Computed values

[HSE06] Sn on Zn's site with added H near the interface of amorphous Al2O3 on ZnO(11-20), 2.3 Å into the ZnO from interface 1 (remark: one site in one model; one charge is only metastable; this method missed its lab check): transition level above valence band of ZnO (+3/+2) = 2.95 eV